Computed values

Ge(100)-(2×1), with one OH and one H on each dimer, and every OH on the same side of the row, reaction O-H* + SiCl4 → O-SiCl3* + HCl (first ligand exchange), 1.28 nm² cell by transition-state theory on ωB97M-V//r²SCAN+rVV10 (remark: r2SCAN+rVV10 missed its lab check on barriers) => log10(rate/s⁻¹) per free site from the gas at 1 Torr, 100 °C 3.6, log10(rate/s⁻¹) per free site from the gas at 1 Torr, 200 °C 3.0, log10(rate/s⁻¹) per free site from the gas at 1 Torr, 300 °C 2.7, log10(rate/s⁻¹) per free site from the gas at 1 Torr, 400 °C 2.5, log10 of the rate constant in s⁻¹ from the adsorbed state at 100 °C 8.7, log10 of the rate constant in s⁻¹ from the adsorbed state at 200 °C 9.7
Si(100)-(2×1), with one H on each dimer atom, etch step Br2(g) → Br (on a further Si) + Br (on a further Si), with the surface's Si-Si parted, and Si-H formed (the first reaction of Br2 near the Si-Si back bond of (*Si)SiBr3; once the site has reacted with 2 HBr), 1.18 nm² cell by transition-state theory on HSE06-D3(BJ)//r²SCAN+rVV10 (remark: r2SCAN+rVV10 missed its lab check on barriers; another bond may react more easily; its electronic state is in doubt) => log10(r/s⁻¹) for barrier crossing per vacant site from the gas at 1 Torr and 25 °C -12.6, log10(r/s⁻¹) for barrier crossing per vacant site from the gas at 1 Torr and 250 °C -6.6, log10(r/s⁻¹) for barrier crossing per vacant site from the gas at 1 Torr and 600 °C -3.3, log10 of the rate constant in s⁻¹ for reaction from the adsorbed state at 25 °C -9.2, log10 of the rate constant in s⁻¹ for reaction from the adsorbed state at 250 °C -0.3, log10 of the rate constant in s⁻¹ for reaction from the adsorbed state at 600 °C 4.4
α-cristobalite SiO₂(101) with 4.9 Q3 silanols (single Si-OH) per nm², reaction O-Mn(iPr-amd)* + H2S → O-Mn(SH)* + HiPr-amd (co-reactant's ligand exchange; following O-H* + Mn(iPr-amd)2 → O-Mn(iPr-amd)* + HiPr-amd; the grafted Mn is bonded to one O and one OH of the surface; iPr-amd = N,N'-diisopropylacetamidinato), 1.63 nm² surface cell by transition-state theory on HSE06-D3(BJ)//r²SCAN+rVV10 (remark: r2SCAN+rVV10 missed its lab check on barriers; a barrierless path may exist; a lower path may exist; the products lie above the transition state) => log10(rate/s⁻¹) per free site from the gas at 1 Torr, 100 °C 4.9, log10(rate/s⁻¹) per free site from the gas at 1 Torr, 200 °C 4.3, log10(rate/s⁻¹) per free site from the gas at 1 Torr, 300 °C 3.9, log10(rate/s⁻¹) per free site from the gas at 1 Torr, 400 °C 3.7, log10 of the rate constant in s⁻¹ from the adsorbed state at 100 °C 9.8, log10 of the rate constant in s⁻¹ from the adsorbed state at 200 °C 10.3